DFT results

Ru4IrNiAl4 (space group P4mm), (110) surface, 4.1 Å film by DFT-r2SCAN => calculated band gap Eg 0.00 eV
Fe4CoGa2 (space group R-3m), (0001) surface, 17.4 Å film by DFT-HSE06 => calculated band gap Eg 0.00 eV
V-Ru compound V8Ru (space group #139), (1 0 1) slab, thickness t = 8.4 Å by DFT-HSE06 => calculated band gap Eg 0.00 eV
nickel hafnium germanide (Ni2HfGe2) (space group #139) by r2SCAN+rVV10 => calculated band gap Eg 0.00 eV
Ti-Nb compound TiNb5 (space group #65) by r2SCAN+SOC => calculated band gap Eg 0.00 eV
Ti-Mo compound Ti4Mo5 (space group #69) by DFT (LDA) => calculated band gap Eg 0.00 eV
ordered In0.5Al0.5As0.5Sb0.5 (space group #156), (11-20) slab, thickness t = 8.6 Å by HISS+SOC => calculated band gap Eg 1.77 eV
GaMnCuSeS2 (space group #1) by DFT-HSE06 (remark: not the ground state) => calculated band gap Eg 1.61 eV
ZrSnS3Se (space group Pmn21) by HSE06+D3 => calculated band gap Eg 0.93 eV
Ti-Ta compound TiTa (space group #129), (0 0 1) slab, thickness t = 19.3 Å by DFT-HSE06 => calculated band gap Eg 0.00 eV
Y-Ni-Al compound YNiAl3 (space group #62), (0 0 1) slab, thickness t = 15.8 Å by DFT-HSE06 => calculated band gap Eg 0.00 eV
Ag-Al compound Ag4Al5 (space group #139), (1 0 0) slab, thickness t = 12.8 Å by DFT-HSE06 => calculated band gap Eg 0.00 eV
Ba2ScN4 (space group I4/mmm) by DFT-HSE06 => calculated band gap Eg 0.00 eV
gallium monosulfide (GaS) (space group #58), (1 0 0) slab, thickness t = 10.4 Å by AM05 => calculated band gap Eg 1.55 eV [experiment: bulk GaS (phase not stated): band gap 2.5 eV (indirect, bulk)]
AgBaSeF (space group #129), (1 0 0) slab, thickness t = 6.5 Å by DFT-HSE06 => calculated band gap Eg 1.81 eV
Hf-Ir-Co compound Hf2IrCo2 (space group #127) by DFT-HSE06 => calculated band gap Eg 0.00 eV